DFT results

We ran DFT (r2SCAN) on the zirconium copper nitride Zr3CuN (Cmcm) and found that its formation enthalpy is -0.95 eV/atom.
We ran DFT (r2SCAN) on YAlTeO6 (P-31c) and found that its density ρ is 5.28 g/cm3, its decomposition energy (negative if stable) is -11 meV per atom and its cohesive energy per atom is 5.60 eV/atom.
We ran r²SCAN+rVV10 on Ag2CdSiSe3S (Cm) and found that its calculated E_gap is 0.89 eV.
When a (100)-oriented surface of Sc-Rh-In compound Sc5Rh2In4 (Pbam) is calculated with DFT (r2SCAN), the WF is 3.69 eV.
When MgZnSeS (R3m) is calculated with r²SCAN+U, scaled to measurement, the Mn²⁺ luminescence energy from r2SCAN+U is 2.31 eV.
We ran r²SCAN+rVV10 on CdZr(AsO4)2 (I-4m2) and found that its volume per atom is 12.1 Å3/atom.
When the La-Zn-Ga compound La2Zn7Ga (P4mm) is calculated with DFT (r2SCAN), the density ρ is 6.90 g/cm3, the decomposition energy (negative if stable) is 5 meV per atom, the cohesive energy per atom is 2.53 eV/atom and the density of states at the Fermi level is 0.54 per eV per atom.
When the platinum silicide PtSi64 (R-3m) is calculated with DFT (r2SCAN), the elastic shear modulus is 67 GPa and the E is 163 GPa.
We ran DFT (r2SCAN) on the (001) surface of HfTaSe (P4/nmm) and found that its specific surface energy is 0.08 J/m^2.
We ran r²SCAN+rVV10 on H in an interstitial position (H_{i}) in GeAsTe2 (P4/mmm) (remark: sensitive to the k-mesh) and found that its binding energy of a single interstitial H atom is -0.65 eV.
When Ag2HgSiSeS3 (Cm) is calculated with a fit to the RPA's screening (on r²SCAN's bands), the inverse range of the dielectric screening is 1.25 Å⁻¹.
We ran DFT (r2SCAN) on Cu2CdTiSeS3 (Cm) and found that its net magnetic moment μ is 0.00 μ_B/atom.
We ran revTPSS on the Nb-W compound NbW5 (Cmmm) and found that its net magnetic moment μ is 0.00 μ_B/atom.
We ran hybrid DFT (HSE06) on LiFeGeO4 (Imma) and found that its calculated minimum direct band gap is 3.50 eV, its density ρ is 4.67 g/cm3 and its decomposition energy (negative if stable) is 22 meV per atom.
When the magnesium zirconium oxide MgZrO3 (R-3) is calculated with r²SCAN+rVV10, the electron effective mass for density of states calculations is 13.52 m₀, the hole DOS mass is 15.92 m₀, the smallest splitting between the lowest and next conduction bands near the conduction band minimum is 0.23 eV, the minimum directional electron effective mass is 2.82 m₀, the maximum directional electron effective mass is 8.61 m₀ and the abs(E_c↑ − E_c↓) is 0.00 eV.
When a (100)-oriented surface of nickel zinc germanide Ni15Zn4Ge (P4/mmm) is calculated with DFT (r2SCAN), the specific surface energy is 2.14 J/m^2.